In2GaP2As [Imm2] was studied in PBE, where its atomic volume equals 25.5 Å³ per atom.
Within PBE, ScInO3 [R3c] is found to have an atomic volume of 12.5 Å³ per atom.
LiNiOS (112̄0) [R3m] (6.1-Å-thick slab) was studied in PBEsol, where its N(E) within ~0.2 eV of E_F equals 0.516 states/eV per atom.
Within PET-MAD-S 1.6 (machine-learned potential), a sheet of Sn2Ge2SSe3 [Pm] (1 layer) (remark: doubtful: it includes the strain energy of another functional's geometry) is found to have a ΔE_f of -0.28 eV atom⁻¹.